PET-OMat-S (machine-learned potential) gives K<sub>2</sub>AgAuZrS<sub>4</sub> [C222, #21] an energy of mixing from K2Ag2ZrS4 and K2Au2ZrS4 in the C222 structure of 1.354 meV/atom.